1. polar orthorhombic (Pca21) ZrO2 with Ga on 6.25% of the cation sites and compensating vacancies on 1.56% of the O sites, (111) film at 0% biaxial strain, one quasi-random Zr30Ga2O63 cell: r2SCAN+rVV10 average anion off-centering along the polar direction, relative to the fluorite sites 0.239 Å
2. ZrO2:Ba (Pca2₁, 6.25% cation-site substitution, 3.12% of O sites vacant for charge balance), (001) film, in-plane biaxial strain +2%, a single quasi-random Zr30Ba2O62 configuration: r2SCAN+rVV10 average anion off-centering along the polar direction, relative to the fluorite sites 0.260 Å